DFT results

According to r2SCAN molecular dynamics, the recoil ejection of SiCl from the surface of Cl-modified (100) Si (2×1 reconstruction, starting termination of one H per dimer atom, 1.7 Cl-for-H substitutions per nm²) (SiCl with 3 Si-Si bonds to the surface given 10.16 eV of translational energy straight out along the normal, its Si starting 1.95 Å under the highest atom, single run in a 1.18 nm² cell at 0 K) has a mag. moment on the SiCl (atomic spheres, 9.44 fs) of 0.00 μB, a mag. moment on the SiCl (atomic spheres, 19.55 fs) of 0.00 μB, a mag. moment on the SiCl (atomic spheres, 32.52 fs) of 0.00 μB, a mag. moment on the SiCl (atomic spheres, 47.51 fs) of 0.00 μB, a mag. moment on the SiCl (atomic spheres, 65.11 fs) of 0.00 μB and a mag. moment on the SiCl (atomic spheres, 87.11 fs) of 0.00 μB.
At the DFT (PBEsol) level, Au_3 on F-terminated TiN(111), F filling every site of the next N layer (lowest-energy structure found, unreacted with the surface) (remark: the same calculation in r2SCAN+rVV10 missed its lab check; rests on an intact structure that is metastable against reacting with the surface; an idealized termination) shows a per-atom energy with the bulk metal as zero of 2.19 eV and an energy released per atom on forming the adsorbed cluster from free gas-phase atoms (positive if exothermic) of 1.54 eV.
At the HSE06 hybrid DFT level, the La-N pair ($\mathrm{La_{Zr}}$–$\mathrm{N_{O}}$) in monoclinic zirconium dioxide [#14] (most favourable atomic arrangement for each defect charge) (remark: the supercell may bias an open shell's anisotropy; not checked against measurements) shows a slope of defect formation energy vs. (001) biaxial tensile strain, charge state +3, Fermi level at VBM of -217 meV/% and a strain derivative of the defect formation energy under uniaxial tension along [100], charge state +3, Fermi level at the VBM of -116 meV/%.
According to DD-r2SCAN, the C-Sn pair ($\mathrm{C_{O}}$–$\mathrm{Sn_{Hf}}$) in monoclinic hafnia (at the O site with 3 Hf neighbors (average distance 2.08 Å), spin moment 0 μB in the +2 charge state and 1 μB in the +1 charge state, with the +2 charge state in a metastable structure) (remark: a lower electronic state was found; one charge is never the lowest (negative U); such values missed their lab check) has a relaxation energy in charge state +2, from the equilibrium geometry of charge state +1 of 1.32 eV, an electron–phonon coupling strength (Huang–Rhys factor) in charge state +2, from the geometry of charge state +1 of 35, an effective mode energy in charge state +2, one-dimensional +2/+1 configuration coordinate of 33 meV, a relaxation energy in charge state +1, from the equilibrium geometry of charge state +2 of 1.38 eV, an electron–phonon coupling strength (Huang–Rhys factor) in charge state +1, from the geometry of charge state +2 of 37 and an effective mode energy in charge state +1, one-dimensional +2/+1 configuration coordinate of 32 meV.
At the HSE06 hybrid DFT level, the vacancy-H pair ($\mathrm{V_{S}}$–$\mathrm{H_{i}}$) in molybdenite (molybdenum disulphide) [#194] (2H, expt. lattice, q = -1, defect point group C_3v) shows an average H–Mo bond length over 3 bonds to the defect H of 2.039 Å.
According to transition-state theory on HSE06-D3(BJ)//r2SCAN+rVV10, the etch step (*O)3Si(OH) + H2O(g) → (*O)2Si(OH)2 + *OH (H2O breaking the Si-O back bond, with a neighbouring group of the surface as the proton's relay) on α-quartz SiO2(10-10) with 7.6 vicinal silanols per nm² (1.31 nm² cell) (remark: r2SCAN+rVV10 missed its lab check on barriers) has a common logarithm of the rate in s⁻¹ per empty site for crossing the barrier from the gas at 1 Torr and 25 °C of -32.9, a common logarithm of the rate in s⁻¹ per empty site for crossing the barrier from the gas at 1 Torr and 250 °C of -18.3, a common logarithm of the rate in s⁻¹ per empty site for crossing the barrier from the gas at 1 Torr and 600 °C of -10.5, a log10 of the rate constant in s⁻¹ for reaction from the adsorbed state at 25 °C of -31.8, a log10 of the rate constant in s⁻¹ for reaction from the adsorbed state at 250 °C of -13.2 and a log10 of the rate constant in s⁻¹ for reaction from the adsorbed state at 600 °C of -3.4.
According to DD-RSH-CAM, Ba incorporated on the Ga sublattice in cubic ordered Ga$_{0.75}$Al$_{0.25}$P [#215] (alloy with an ordered atomic arrangement) (remark: this method missed its lab check on levels) has a zero-phonon transition energy for electron capture by the q = 0 defect of 1.29 eV, a relaxation energy for electron capture in charge state 0 of 0.29 eV, a mean energy of the phonons coupled to electron capture by a center of charge 0 of 22 meV, a configuration-coordinate crossing-point barrier for electron capture by the 0 charge state of 0.87 eV, a PL peak position for radiative electron capture by the 0 charge state of 1.00 eV and a full width at half maximum of the emission band at 300 K for electron capture at charge 0 of 0.30 eV.
According to DD-r2SCAN, Si incorporated on the B sublattice in c-boron nitride (total spin moment of 0 μB in the +1 charge state and 1 μB in the 0 charge state) (remark: one charge is never the lowest (negative U); such values missed their lab check) has a vertical photoionization energy for electron emission from charge state 0 of 1.26 eV and an E$_{em}$ for hole capture at q = 0 (vertical, if radiative) of 5.42 eV.